{"formula": "FeMnLiF₆", "sg": "P321", "xc": "r2SCAN+U", "maximum local magnetic moment [Bohr magnetons]": 4.21, "μ_0M [T]": 0.00, "energy gain of the FM state over the most stable alternative spin configuration [meV per magnetic atom]": -54}
{"formula": "MgRh6As4", "sg": "P-6m2", "xc": "r²SCAN", "photon-energy span of the hyperbolic band [eV]": 0.00, "C*_ab": 3, "CIELAB lightness": 74, "a* (+ red, − green)": 1, "b* component in CIE L*a*b* color space": -2, "minimum plasma energy over polarizations [eV]": 2.79}